Simulation summary

a Si3≡C• dangling bond near the Al2O3/4H-SiC(0001) interface (1.0 Å into the 4H-SiC from interface 2, the C face, (000-1), of 4H-SiC against Al2O3, total charge 0, reaction: C-H → bare C + H in a nearby bond) was studied in HSE06 + transition-state theory with a kT/h prefactor (remark: one path at one site in one model; the bonds that change differ from those named; this method missed its lab check), where its lg(kf/s⁻¹), ZPE-corrected, at 125 °C equals -24.0 and its lg(kf/s⁻¹), ZPE-corrected, at 400 °C equals -8.7.

An O atom (neighbours Ga at 1.91 Å (which has 4 O), Zn at 1.92 Å (4 O), Ga at 1.94 Å (4 O), Zn at 2.43 Å (4 O); 2.71 Å from the defect) at an O vacancy (charge +2; the missing O was bonded to 2 In and 2 Zn; nearest metals In at 2.0 Å, Zn at 2.2 Å, Zn at 2.3 Å, Ga at 3.4 Å and Ga at 3.8 Å) in amorphous InGaZnO4 with a low mass density of 5.24 g cm⁻³ (broadened by 1 eV, energy scale aligned to the experimental peak of ZnO) was studied in r2SCAN with half a core hole (remark: such values missed their lab check; a learned potential made the glass; includes a lasting rearrangement of the glass), where its oxygen K-edge XAS onset (0.25 Mb cross-section threshold) equals 532.50 eV, its spectral centroid Ec of the oxygen K-edge absorption in the range 528 to 548 eV equals 539.19 eV, its position of the 1st of 4 absorption peaks at the O K edge equals 534.9 eV, its position of the 2nd of 4 oxygen K-edge absorption peaks equals 538.3 eV, its photon energy at the 3rd of 4 O K-edge absorption maxima equals 542.4 eV and its energy of the 4th of 4 peaks in the oxygen K-edge X-ray absorption spectrum equals 544.7 eV.

The reaction SiH4(g) → SiH3* + H* (dissociative adsorption; SiH3 goes to the Si rest atom and H to the Si adatom) at an adatom and the nearest rest atom (bare Si and bare Si) on clean Si(111)-2×2 with adatoms (1.54 nm² cell) was studied in r2SCAN+rVV10, where its TS distance between the two Si atoms that become bonded equals 2.67 Å, its d(H–Si) at the TS (bond formed) equals 1.86 Å, its TS bond length of the Si–H bond that is cleaved equals 1.68 Å and its minimum possible magnitude of the imaginary frequency at the saddle point equals 364 cm^-1.

dissociative electron attachment to gas-phase InFCl yielding Cl⁻ and InF was studied in ωB97M-V//ωB97X-D3(BJ) (remark: not checked against measurements), where its Eth (thermochemical, 0 K) equals -1.85 eV.

tetragonal (P42/nmc) ZrO2 with Si on 6.25% of the cation sites (clamped to the polar phase's (111) plane at -1% biaxial strain, in its own lowest orientation, one quasi-random Zr30Si2O64 cell) was studied in r2SCAN+rVV10, where its volume per cation equals 33.55 Å3 and its mean of the two in-plane normal stresses (positive in tension) equals 0.4 GPa.

Within ωB97M-V//ωB97X-D3(BJ), the gas-phase dissociation AcOMe⁺ → OAc⁺ (rearranged) + CH3 (parent molecule: methyl acetate) (remark: not checked against measurements) is found to have a dissociation energy (T = 0 K) of 1.32 eV.

An O atom (bonded to 1 In, 1 Ga and 2 Zn; to 2 In, 1 Ga and 1 Zn without the defect; 2.44 Å from the defect) at interstitial H (charge -1; as H on metal; nearest metals In at 1.9 Å, In at 2.1 Å, Ga at 2.2 Å, Zn at 3.0 Å and Zn at 3.1 Å) in amorphous In-Ga-Zn oxide (In:Ga:Zn = 5:1:3) was studied in r²SCAN (remark: such values missed their lab check; a learned potential made the glass; usually not the lowest form at this charge), where its ¹⁷O quadrupolar coupling constant C_Q equals 2.94 MHz and its quadrupolar asymmetry parameter ηQ equals 0.67.

Within HSE06 + Boltzmann transport with a constant mean free path, TlPt5As in #123 (relaxed using the r2SCAN functional) (remark: the same calculation in r2SCAN missed its lab check; a component's sign depends on the scattering that is assumed) is found to have a 295 K ordinary Hall coeff. (low field, B along a, − for electrons, + for holes) of -4.57 ×10⁻¹⁰ m³/C, a low-field ordinary Hall coefficient RH at 295 K for B ∥ c of 2.92 ×10⁻¹⁰ m³/C and an ordinary Hall coefficient R0 in the weak-field limit at 295 K, averaged over directions (negative for electron-like carriers) of -2.08 ×10⁻¹⁰ m³/C.